Calculated properties

Formula; Symmetry; Case; Functional; Remark; Result
Ga5P2As2Sb; #8; -; LDA; -; hole mass (harmonic mean over directions) 0.076 m_e
GaAl5As5P; #25; -; LDA; -; "hole mass (harmonic mean over directions) 0.338 m_e; energy of mixing from GaAl5As6 and GaAl5P6 in the Pmm2 structure 2.242 meV/atom"
rubidium potassium mercury oxide RbKHgO2; #63; -; PBEsol; -; "hole mass (harmonic mean over directions) 2.523 m_e; energy of mixing from K2HgO2 and Rb2HgO2 in the I4/mmm structure 6.345 meV/atom"
ordered W0.5Mo0.5Te2; #51; 2D slab, N = 2 layers; rev-vdW-DF2; doubtful; hole mass (harmonic mean over directions) 0.567 m_e
Sn2SiGeO8; #47; -; PBE; -; hole mass (harmonic mean over directions) 1.743 m_e
ordered ZnSe0.2Te0.8; #44; -; PBEsol; -; hole mass (harmonic mean over directions) 0.199 m_e
1T-SnSe2; P-3m1; sheet, 5 layers; PBE+D3(BJ); -; hole mass (harmonic mean over directions) 1.111 m_e
Pb6SeTe5; #164; -; PBEsol; doubtful; hole mass (harmonic mean over directions) 0.101 m_e
KLaC2O6; #31; -; PBE+D3(BJ); -; hole mass (harmonic mean over directions) 2.179 m_e
BiSbSe2Te; #12; -; optB86b-vdW; doubtful: the gap is so narrow that the bands may be inverted; hole mass (harmonic mean over directions) 0.110 m_e
MgCdSnGeO6; #146; -; PBE; -; hole mass (harmonic mean over directions) 2.374 m_e
strontium zirconium tin oxide Sr2ZrSnO6; #12; -; PBEsol; doubtful; hole mass (harmonic mean over directions) 2.116 m_e
ordered AlP0.5As0.5; #160; -; PBEsol; -; "hole mass (harmonic mean over directions) 0.277 m_e; shear modulus (Hill average) 42.30 GPa; Young's modulus (Hill average) 107.7 GPa; elastic constant C11 143.9 GPa; elastic constant C12 51.39 GPa"
ordered Sc0.6Ga0.4N; #139; -; mBJ; -; hole mass (harmonic mean over directions) 0.405 m_e
As2Se2S; -; 2D slab; PBEsol; -; "hole mass (harmonic mean over directions) 0.381 m_e; energy of mixing from As2Se3 and As2S3 as such sheets -5.149 meV/atom"
scandium aluminum gallium oxide Sc2AlGaO6; #146; -; LDA; doubtful; hole mass (harmonic mean over directions) 1.984 m_e
TiSiC2; R3m; -; PW91; -; hole mass (harmonic mean over directions) 1.412 m_e
HfZrS2Se2; #10; -; LDA; doubtful: the gap is so narrow that the bands may be inverted; hole mass (harmonic mean over directions) 0.447 m_e
Ge3SnSi2N8; #6; -; vdW-DF-C09; doubtful; hole mass (harmonic mean over directions) 5.774 m_e
yttrium scandium gallium oxide YScGa2O6; #146; -; PBE; doubtful; hole mass (harmonic mean over directions) 2.186 m_e
barium calcium tin oxide BaCaSn2O6; #225; -; r2SCAN; doubtful; hole mass (harmonic mean over directions) 1.036 m_e
indium aluminum oxide InAlO3; #8; -; PBEsol; doubtful; hole mass (harmonic mean over directions) 3.342 m_e
Sn2PbCdZnSe5; #8; -; PBE; doubtful: the gap is so narrow that the bands may be inverted; hole mass (harmonic mean over directions) 0.329 m_e
2H-cadmium iodide; -; -; LAK; -; hole mass (harmonic mean over directions) 0.688 m_e